bixbyite In2O3 (space group Ia-3), Ag on In's site, charge +1, spin 1/2, on the In site with 6 O at a mean 2.18 Å, about Ci symmetry; DD-PBE0 on HSE06 geometries; net spin magnetization summed over all Ag sites 0.29 electrons; net spin magnetization summed over all In sites -0.01 electrons; net spin magnetization summed over all O sites 0.72 electrons